First-principles data

compound & symmetry & method & result \\
\hline
orthorhombic CrCuS$_{4}$Ta & Imma, orthorhombic & DFT (r2SCAN) & Cu–S nearest-neighbor distance 2.24 Å; Cr–S nearest-neighbor distance 2.43 Å; Ta–S nearest-neighbor distance 2.46 Å \\
tetragonal Mn$_{7}$N$_{2}$Pt & P4/mmm, tetragonal & DFT (r2SCAN) & Mn 3d PDOS at E$_{F}$ (states/eV/Mn atom) 0.53; Pt 5d PDOS at E$_{F}$ (states/eV/Pt atom) 0.33; N 2p PDOS at E$_{F}$ (states/eV/N atom) 0.061 \\
orthorhombic YCo$_{2}$CmO$_{6}$ & Pmc2$_{1}$, orthorhombic & r2SCAN+U & 4d orbital population per Y atom (occupied states) 1.1; occupied Y 4d band centre relative to the VBM -3.58 eV; 3d orbital population per Co atom (occupied states) 7.1; occupied Co 3d band centre relative to the VBM -3.10 eV; Cm 6d PDOS per atom integrated over occupied states 1.2; centre of the filled Cm 6d band with respect to the valence band maximum -3.63 eV \\
Li5Tl2 & R-3m & DFT (r2SCAN) & resistivity–mean free path product along the worst axis 13.9 ×10⁻¹⁶ Ω m² \\